{"compound": "GeO₂ (dopant: Al, doping density: 10^16.3/cm³, growth: 600 °C at anion share 1)", "method": "VASP (PBEsol)", "acceptor level [eV]": 0.112}
{"compound": "CuI, doped with 10^17.9 cm⁻³ Li, grown at 100 °C with anion share 0.8", "method": "HSE (33% exact exchange) with PBEsol spin-orbit shift", "acceptor level [eV]": 0.150}
{"compound": "SnSe (dopant: Na, doping density: 10^20.1/cm³, growth: 500 °C at anion share 1)", "method": "HSE (33% exact exchange)", "acceptor level [eV]": 0.00300}
{"compound": "GaAs, doped with 10^19.4 cm⁻³ Zn, grown at 1000 °C with anion share 0.5", "method": "HSE (33% exact exchange) with charged-cell correction", "acceptor level [eV]": 0.0236}